Relaxed structures from a DFT study of these cases:
- the reaction Sr* + 2 F* → Sr vacancy + SrF2(g) at a top Sr atom (originally bonded to 7 F) on SrF2(111)
- the reaction Sr* + 2 F* + 2 PMe3(g) → Sr vacancy + SrF2(PMe3)2(g) at a top Sr atom (originally bonded to 7 F) on SrF2(111)
- the etch reaction SrF2(s) + 2 PMe3(g) → SrF2(PMe3)2(g) of bulk SrF2 (Fm-3m)
- a top Sr atom (originally bonded to 7 F) carrying 1 PMe3 on SrF2(111)

They can include metastable forms and reference structures, such as a clean host or a free molecule. Learned potentials proposed many of the starting structures, and made any amorphous part.

A molecule (C6F2H18P2Sr), relaxed in r2SCAN+rVV10:
29
C6F2H18P2Sr
Sr -0.026 0.331 0.768
F -1.974 0.403 1.737
F 1.891 1.049 1.51
P 2.189 -1.938 0.717
C 2.741 -1.907 2.46
C 3.61 -1.131 -0.103
C 2.441 -3.7 0.272
H 2.768 -0.862 2.773
H 3.733 -2.353 2.568
H 2.038 -2.451 3.092
H 3.623 -0.092 0.227
H 4.55 -1.619 0.164
H 3.492 -1.162 -1.187
H 1.728 -4.324 0.811
H 2.273 -3.842 -0.796
H 3.454 -4.029 0.516
P -2.186 1.782 -1.039
C -2.768 3.073 0.118
C -2.387 2.611 -2.663
C -3.613 0.639 -1.017
H -2.061 3.903 0.148
H -2.827 2.618 1.108
H -3.75 3.453 -0.175
H -3.394 3.017 -2.78
H -2.198 1.901 -3.469
H -1.666 3.424 -2.756
H -4.546 1.165 -1.234
H -3.658 0.2 -0.019
H -3.477 -0.155 -1.752

A molecule (C6F2H18P2Sr), relaxed in r2SCAN+rVV10:
29
C6F2H18P2Sr
Sr -1.637 0.385 -1.183
F -3.16 1.345 -2.341
F -0.164 1.407 0.101
P -1.914 -0.556 1.836
C -2.911 -1.664 2.906
C -0.208 -0.964 2.355
C -2.136 1.063 2.657
H -2.762 -2.702 2.608
H -3.97 -1.43 2.793
H -2.634 -1.555 3.957
H -0.099 -0.912 3.441
H 0.064 -1.967 2.02
H 0.454 -0.239 1.882
H -1.464 1.771 2.171
H -1.903 1.002 3.723
H -3.164 1.41 2.537
P 1.291 0.058 -2.342
C 2.19 -0.707 -3.745
C 2.384 -0.333 -0.929
C 1.667 1.834 -2.577
H 2.168 -1.794 -3.653
H 3.231 -0.377 -3.777
H 1.706 -0.438 -4.685
H 3.418 -0.049 -1.136
H 2.347 -1.4 -0.701
H 2.009 0.228 -0.072
H 1.296 2.368 -1.7
H 2.742 2.001 -2.683
H 1.158 2.214 -3.464
